Q³ α-cristobalite SiO2(101) surface (4.9 SiOH nm⁻²), band of the Si-O stretch of OH bonded to Si (mixed with the motion of the slab's own bonds; 2 modes per cell) at the reacting site before the step O-HfBr3* + NH3 → O-HfBr2(NH2)* + HBr (earlier: HfBr4 binds at O-H and loses Br as HBr), simulation cell of 1.6 nm² by r²SCAN+rVV10 (remark: not checked against measurements) → infrared intensity (per cell, field normal to the surface) 19 km/mol
bare ruthenium (0001) substrate, band of the symmetric Ru-Ti stretch of Ti bonded to two Cl and four Ru (mixed with the symmetric Ti-Cl stretch of Cl bonded to Ru and Ti; one mode per cell) at the reacting site before the step TiCl2* → TiCl* + Cl* (earlier: TiCl4 dissociates at its bond to Cl, then the fragment gives Cl to the face), simulation cell of 1.0 nm² by rev-vdW-DF2 (remark: not checked against measurements) → infrared intensity (per cell, field normal to the surface) 9.5 km/mol